Computed values

NaCl-type NpTe, (110) face, 8.6-Å-thick slab | DFT (PBEsol) | theoretical E_gap 0.00 eV
trigonal In4Ga2N3As3 (P3m1, trigonal) | HISS | density of states within about 0.4 eV of the Fermi energy 0.082 states/eV per atom
tetragonal Ag2Bi2O2SSe (P4mm, tetragonal), Sb_Bi (site 2 of 2), 1-in-8 replacement | optPBE-vdW | theoretical largest energy gap near the Fermi level 0.470 eV | theoretical energy separation between the highest filled and lowest empty states 0.470 eV
UNi4Zn (F-43m), Ga substituting for Zn, 1 in 4 | HLE17 | density of states within about 0.4 eV of the Fermi energy 1.929 states/eV per atom
monoclinic PbGe3O8 (P2, monoclinic) | MACE-MPA-0 (machine-learned potential) | volume per atom 10.7 Å3/atom
orthorhombic Nb3VSe8 (Imm2, orthorhombic) | r2SCAN+D3(BJ) (remark: doubtful) | volume per atom 22.0 Å3/atom
MgCu2-type ZrFe2, V_Zr^{×}, 24 atoms per supercell | r2SCAN meta-GGA | mean outward NN displacement Δr around the defect -0.048 angstrom | largest displacement of a host atom 0.287 angstrom
MgNi3 (P63/mmc), (0001) surface, 6.2 Å film | HSE06 hybrid DFT | density of states within about 0.2 eV of the Fermi energy 0.304 states/eV per atom | spin polarization near the Fermi level -0.23 % | largest local magnetic moment (spin contribution) 0.978 Bohr magnetons
orthorhombic TaW3 (Immm, orthorhombic), (010) face, 4.5-Å-thick slab | DFT (PBEsol) | surface energy per unit area 3.33 J/m^2
SrY2F8 (P4/mmm) | HSE06 hybrid DFT | theoretical largest energy gap near the Fermi level 9.056 eV | theoretical energy separation between the highest filled and lowest empty states 9.056 eV
InGa5N2As4 (Pm), Sb substituting for As (site 3 of 4), 1 in 8 | r2SCAN meta-GGA | theoretical energy separation between the highest filled and lowest empty states 0.000 eV
tetragonal Pd5Zn4Al (P4/mmm, tetragonal), (110) face, 8.6-Å-thick slab | DFT (PBEsol) | surface energy per unit area 1.38 J/m^2
MgLa12In3 (P4/mmm), Hf substituting for La (site 2 of 5), 8.33% Hf | HSE06 hybrid DFT | density of states within about 0.4 eV of the Fermi energy 1.043 states/eV per atom
VSnO4 (I41md) | MACE-MPA-0 (machine-learned potential) | volume per atom 11.4 Å3/atom
CdHgS2, (100)-oriented slab, t_film ≈ 10 Å, surface ∥ parent {110}_cubic, outermost S → Se | HSE06 hybrid DFT | theoretical E_gap 1.74 eV
SrScCuSeTe2 (Cmcm) | TM | conduction-band effective mass 0.53 m_0
Sr6Zn5Al (Cmmm) | WC | density of states within about 0.4 eV of the Fermi energy 0.664 states/eV per atom
tetragonal Y4AsSe3 (I4/mmm, tetragonal), P_Se (site 1 of 2), 1-in-12 replacement | SOGGA11 (remark: doubtful: it includes the strain energy of another functional's geometry) | substitution energy -0.13 eV
Ir5RhPt2Al8 (Fmmm) | r2SCAN+SOC | theoretical E_gap 0.00 eV
monoclinic Pt8PdAl2 (C2/m, monoclinic), (001) face, 11.9-Å-thick slab | HSE06 hybrid DFT | theoretical E_gap 0.00 eV
monoclinic Pd3AgZn (C2/m, monoclinic), Ag_Zn^{×}, 30 atoms per supercell | r2SCAN meta-GGA | mean outward NN displacement Δr around the defect 0.044 angstrom | largest displacement of a host atom 0.104 angstrom
triclinic SnZnO2 (P-1, triclinic), (001) face, 4.4-Å-thick slab | HSE06 hybrid DFT | ionization energy 5.88 eV
trigonal IrNi2Sb6 (P-31m, trigonal), (11-20) face, 6.6-Å-thick slab | DFT (PBEsol) | work function Φ 4.45 eV
triclinic Cd3Hg5O8 (P1, triclinic) | HSE06+D3(BJ) | theoretical E_gap 1.58 eV
Ag3CuAl2, (110)-oriented slab, around 9 Å in thickness, indices relative to the ordered structure's axes, outermost Ag exchanged for Au | HISS | theoretical E_gap 0.00 eV
MoNi2, (001)-oriented slab, thickness ≈ 8 Å, indexed as {0001} in the underlying hexagonal cell | DFT (PBEsol) | density of states within about 0.2 eV of the Fermi energy 0.938 states/eV per atom
trigonal CoCu2Al3 (P3m1, trigonal), (11-20) face, 5.4-Å-thick slab | EAM (force field) | surface energy per unit area 1.43 J/m^2
orthorhombic BaCa2Sn (Cmcm, orthorhombic), (001) face, 18.0-Å-thick slab | HSE03+SOC | theoretical E_gap 0.00 eV
MoAl5 (R-3c), Li substituting for Mo, 1 in 8 | AM05 (remark: doubtful: it includes the strain energy of another functional's geometry) | substitution energy 2.06 eV
tetragonal Y3Ru2Au (P4/mmm, tetragonal), (110) face, 12.0-Å-thick slab | r2SCAN meta-GGA | surface energy per unit area 1.48 J/m^2
Zr2Ni2P3 (P-1), Al substituting for Ni (site 1 of 2), 1 in 8 | WC (remark: doubtful: it includes the strain energy of another functional's geometry) | substitution energy 0.91 eV
orthorhombic TiSe (Pnma, orthorhombic) | DFT-LDA | density of states within about 0.2 eV of the Fermi energy 0.588 states/eV per atom